Computed values

clean Ru(0001) surface, surface Ru atom (bonded to 9 Ru, and to Cl of the adsorbate; level with the adsorbate-free surface's top heavy atom; one of 9 alike) beside the adsorbed product of the step MoCl5 → MoCl4* + Cl*, adsorption density 0.99 nm⁻² by r2SCAN+rVV10 (remark: the product may have lower forms) -> shortest Ru–Ru bond length 2.56 Å, Ru-Ru bond length (max) 2.72 Å, substrate–adsorbate bond distance d(Ru–Cl) 2.49 Å